First-principles data

AsH3 on a distorted clean cubic TaN(100) surface, molecular adsorption, coverage 0.65 nm⁻² / RPBE (remark: the thin slab distorts; the surface is metastable, as it has a lower form; at best metastable, as a reacted form is lower in r2SCAN+rVV10) / shortest bond from adsorbate As to surface Ta 2.82 Å